DFT results

We ran PBE on the dimer configuration Cl-Si(O)-Si-Br and found that its E_strain + E_steric is 1.03 eV per dimer and its ionization potential (IP) is 5.60 eV.